Computed values

Task: estimate the rev-vdW-DF2 result for the transition state for O diffusion into Si-terminated IrSi(011) (axes b < a < c, 1.3 O atoms/nm², between its most stable site up to 2.15 Å deep and that 2.15 to 4.3 Å deep).
Answer: vibrational frequency of O in the fixed host (lower of two modes across the path) 421 cm⁻¹ and vibrational frequency of O in the fixed host (higher of two modes across the path) 589 cm⁻¹

Task: estimate the rev-vdW-DF2 result for atomic O on the Si-terminated NbSi2(10-12) surface (the most weakly bound atom of an adsorbed layer of 4.9 O atoms/nm² (5 per cell), with the others left on the surface, most stable site).
Answer: vibrational frequency of O in the fixed host (lowest of three modes) 250 cm⁻¹, vibrational frequency of O in the fixed host (middle of three modes) 498 cm⁻¹ and vibrational frequency of O in the fixed host (highest of three modes) 719 cm⁻¹

Task: estimate the rev-vdW-DF2 result for interstitial O in the Pd(100) subsurface (O in its lowest-energy position at 2.15–4.3 Å depth, 1.6 atoms nm⁻²).
Answer: vibrational frequency of O in the fixed host (lowest of three modes) 493 cm⁻¹, vibrational frequency of O in the fixed host (middle of three modes) 502 cm⁻¹ and vibrational frequency of O in the fixed host (highest of three modes) 512 cm⁻¹

Task: estimate the rev-vdW-DF2 result for interstitial O in the Ru(0001) subsurface (O in its lowest-energy position at 2.15–4.3 Å depth, 1.7 atoms nm⁻²).
Answer: vibrational frequency of O in the fixed host (lowest of three modes) 613 cm⁻¹, vibrational frequency of O in the fixed host (middle of three modes) 613 cm⁻¹ and vibrational frequency of O in the fixed host (highest of three modes) 769 cm⁻¹